DFT results

ωB97M-V//r²SCAN+rVV10 predicts that the reaction Hf* + F* + HNMe2(g) → Hf(NMe2)* + HF(g) at a top Hf atom (originally bonded to 5 F and 1 O) on a-HfO2 with 6.7 F/nm² (cell area 1.19 nm²) (remark: not checked against measurements; one patch of a glass that a learned potential made; the surface is metastable, as it has a lower form) has a reaction energy of the ligand's uptake of 0.72 eV.
r²SCAN+rVV10 predicts that the reaction HfBr* + F* + SiBr4(g) → HfBr2* + SiFBr3(g) at a top Hf atom (originally bonded to already come out onto the surface, 6.3 Å from its site, and has 6 F) on fluorine-terminated m-HfO2(-111) with a F surface density of 18.3 nm⁻² (rebuilt surface, 1.31 nm² simulation cell) (remark: not checked against measurements; the surface has many rebuilt forms, and lower ones may exist; the surface is metastable, as it has a lower form) has a reaction energy of the ligand's uptake of -0.28 eV.
ωB97M-V//r²SCAN+rVV10 predicts that the reaction AlCl3(py)* + pyridine(g) → AlCl3(py)2* (py = pyridine) at a top Al atom (originally bonded to 3 O) on clean α-Al2O3(0001) (cell area 1.37 nm²) (remark: not checked against measurements; a state may be metastable; crowded by its periodic images) has a reaction energy of the ligand's uptake of -1.06 eV.
HSE06-D3(BJ)//r²SCAN+rVV10 gives the reaction Zr(OCH3)3* + F* + CH3OH(g) → Zr(OCH3)4* + HF(g) at a top Zr atom (originally bonded to 6 F) on ZrF4(100) in the β phase (cell area 1.54 nm²) (remark: not checked against measurements; a state may be metastable) a reaction energy of the ligand's uptake of 0.47 eV.
r²SCAN+rVV10 predicts that the reaction Al* + PMe3(g) → Al(PMe3)* at a top Al atom (originally bonded to 5 F) on α-AlF3(11-20) (1.39 nm² cell) (remark: not checked against measurements) has a reaction energy of the ligand's uptake of -1.80 eV.
ωB97M-V//r²SCAN+rVV10 gives the reaction ZrCl* + F* + HCl(g) → ZrCl2* + HF(g) at a top Zr atom (originally bonded to 6 F) on amorphous ZrF4 (1.39 nm² cell) (remark: not checked against measurements; a state may be metastable; one site of one small amorphous model) a reaction energy of the ligand's uptake of 0.63 eV.
ωB97M-V//r²SCAN+rVV10 predicts that the reaction LaBr2* + F* + SiBr4(g) → LaBr3* + SiFBr3(g) at a top La atom (originally bonded to 9 F) on LaF3(0001) surface (cell area 1.33 nm²) (remark: not checked against measurements) has a reaction energy of the ligand's uptake of -0.76 eV.
HSE06-D3(BJ)//r²SCAN+rVV10 predicts that the reaction In* + HCOOH(g) → In(HCOO)* + H* (on O) at a top In atom (originally bonded to 5 O) on pristine bixbyite In2O3(111) surface (cell area 1.78 nm²) (remark: not checked against measurements; a state may be metastable) has a reaction energy of the ligand's uptake of -2.19 eV.
RPBE//r²SCAN+rVV10 predicts that the reaction Y(acac)2* + F* + Hacac(g) → Y(acac)3* + HF(g) at a top Y atom (originally bonded to 8 F) on YF3(010) surface (cell area 1.66 nm²) (remark: not checked against measurements; a state may be metastable) has a reaction energy of the ligand's uptake of 2.00 eV.
HSE06-D3(BJ)//r²SCAN+rVV10 gives the reaction GaCl3(py)* + pyridine(g) → GaCl3(py)2* (py = pyridine) at a top Ga atom (originally bonded to 3 O) on pristine β-Ga2O3(010) (cell area 1.37 nm²) (remark: not checked against measurements; a state may be metastable; crowded by its periodic images; the surface is metastable, as it has a lower form) a reaction energy of the ligand's uptake of -0.59 eV.